gaseous CoCp(CO)(CNMe), name: carbonyl(cyclopentadienyl)(methyl isocyanide)cobalt | ωB97M-V//ωB97X-D3(BJ) (remark: not checked against measurements; the double hybrid and the other functionals disagree) | adiabatic ionization energy: 5.90 eV